r²SCAN-D4//PBE0-D3(BJ) gives the gas-phase reaction MgCl(OEt) → MgCl + OEt (remark: not checked against measurements) a DH_298 (bond dissociation enthalpy) of 363.6 kJ/mol. DFT-PBEsol gives W on Au's site in Au in Fm-3m (remark: it's magnetic in only some functionals) a μ_W of the defect atom (local, > 0 if aligned with the cell moment) of 0.00 μB. r²SCAN+rVV10//rev-vdW-DF2 gives atomic H adsorbed on Ru(0001) precovered with 1.9 (EtCp) per nm² (1.59 nm² cell) (remark: the same calculation in rev-vdW-DF2 missed its lab check on clean surfaces) a reaction energy of formation from gaseous H₂ of -0.72 eV. rev-vdW-DF2//r²SCAN+rVV10 predicts that the reaction C-H* + SiMe3(NMe2) → C-SiMe3* + HNMe2 (ligand exchange on a hydrogen-ended surface) on diamond(111), with one H on each top C atom (0.88 nm² cell) (remark: not checked against measurements) has an adsorption energy before reaction, E(adsorbed) − E(separated) of -0.44 eV, an E(separated products) − E(separated reactants) of 1.44 eV, a product-complex energy relative to the separated reactants (products adsorbed, not yet desorbed) of 1.08 eV and an E_des of the gaseous product of 0.35 eV.